Simulation summary

Crystal; Symmetry; Theory; Result
PdRh2Sn4; C2/m; r2SCAN meta-GGA; density of states at the Fermi energy including spin-orbit interaction 0.32 per eV per atom
Ba8N2Pt; C2/m; r2SCAN+rVV10; "maximum ρλ over the transport axes 136 ×10⁻¹⁶ Ω m²; current spin polarisation P -5 %"
ScAgGa; C2/m; r2SCAN meta-GGA; "ε2^inter(3 eV) 11; ε2^inter(5 eV) 9.5"
BaGa2LaPd2; P-3m1; r2SCAN meta-GGA; "avg. Bader charge (Ba) 1.22 e; avg. Bader charge (La) 1.50 e; avg. Bader charge (Pd) -1.13 e; avg. Bader charge (Ga) -0.23 e"